{"compound": "Σ21 (541)[-111] symmetric tilt grain boundary in bcc W", "method": "RPBE", "remark": "the same calculation in r2SCAN missed its lab check", "grain boundary energy [J/m²]": 2.290}